First-principles data

* pair of neutral Ne and Au atoms in vacuum, projectile: Ne, target: Au at rest, energy: lab frame, scattering: classical, potential: repulsive part, state: lowest found: scalar-relativistic r2SCAN (remark: not checked against measurements) nuclear stopping cross section at 110 eV 65.8 eV Å², nuclear stopping cross section at 331 eV 120 eV Å², nuclear stopping cross section at 1102 eV 206 eV Å², nuclear stopping cross section at 3307 eV 306 eV Å²
* an isolated pair of neutral Zn and Cs atoms, lowest electronic state found, classical scattering by the repulsive part of the potential, Cs striking Zn at rest, by laboratory energy: scalar-relativistic r2SCAN (remark: not checked against measurements) nuclear stopping cross section at 303 eV 627 eV Å², nuclear stopping cross section at 910 eV 1170 eV Å², nuclear stopping cross section at 3033 eV 2190 eV Å², nuclear stopping cross section at 9098 eV 3460 eV Å²